Simulation summary

Compound	Method	Remark	200 °C forward rate constant per site at unit coverages, log10(k/s⁻¹)	300 °C forward rate constant per site at unit coverages, log10(k/s⁻¹)	400 °C forward rate constant per site at unit coverages, log10(k/s⁻¹)
H2O* + O* → 2 OH* on the Rh(100) surface	harmonic transition-state theory on r2SCAN+rVV10//rev-vdW-DF2	the same calculation in rev-vdW-DF2 missed its lab check on barriers; the saddle is mainly another motion than the bond's breaking	11.3	11.2	11.0